Simulation summary

Compound; System; Functional; Remark; Atoms-in-molecules (AIM) charge on Ir in the ground state [e]; Atoms-in-molecules (AIM) charge on Ir with the core vacancy present and its charge counted [e]
Ir(111) (clean surface); "surface Ir atom (bonded to 9 Ir, and to C of the adsorbate; 0.1 Å above the adsorbate-free surface's top heavy atom) beside the adsorbed product of the step RuCp2 → Ru(C5H5)* + C5H5*, θ = 0.98 nm⁻²"; r2SCAN on r2SCAN+rVV10 geometries; the product may have lower forms; 0.07; -0.10